Simulation summary

We ran PET-OMat-S (machine-learned potential) on Rh2NiCu (Cm) and found that its mean atomic volume is 13 Å³/atom.
When rhombohedral Sn3GeTe4 (#160) (uniaxial strain ε = -3.6% along [11-20]) is calculated with PET-MAD-S 1.6 (machine-learned potential), the mean atomic volume is 32 Å³/atom.